r²SCAN predicts that ZnGeF4 in Cc, #9 has a volume of 12.9 Å³/atom.
r²SCAN predicts that Cr4Te5 in I4/m, #87 has a formation energy of -0.37 eV/atom.
HSE gives Pb3Sn2GeTe6 in P-3m1, #164 (remark: without spin-orbit coupling) a calculated band gap of 0.62 eV.
r2SCAN+rVV10 predicts that a (0001)-oriented surface of scandium sesquitelluride (Sc2Te3) in R-3c, #167 has an ionization potential of 5.81 eV.
r2SCAN+rVV10 gives Ag5S3 in P2_1/m, #11 (no spin) a formation energy of -0.02 eV/atom.
r2SCAN, harmonic predicts that AgCu2AsS4 in I-42m has a lowest optical phonon at Γ (negative if imaginary) by r2SCAN of 37 cm⁻¹, a highest phonon at Γ without the LO shift by r2SCAN of 345 cm⁻¹, a lowest phonon among the waves that double the cell (negative if imaginary) by r2SCAN of 42 cm⁻¹, a most imaginary phonon (negative, or 0 if there is none) by r2SCAN of 0 cm⁻¹, a top of the phonon spectrum by r2SCAN of 365 cm⁻¹ and a mean phonon frequency by r2SCAN of 186 cm⁻¹.
r2SCAN+rVV10 gives KTl8SbTe6 in I4/m, #87 a bulk modulus of 23 GPa.
r²SCAN gives the (001) surface of GdCo2Ga2 in I4/mmm a surface energy of 1.38 J/m2.
r2SCAN+rVV10 gives a (211)-oriented surface of NaTlBr4 in P2_12_12_1, #19 a surface energy of 0.19 J/m2.
r2SCAN+U gives NiGaO3 in Imma, #74 a formation energy of -1.49 eV/atom.
r²SCAN gives ScZn4Ge2 in Pnma, #62 a calculated band gap of 0.00 eV.
r²SCAN gives CaMo3N5 in Pma2, #28 (no spin) a formation energy of -0.76 eV/atom.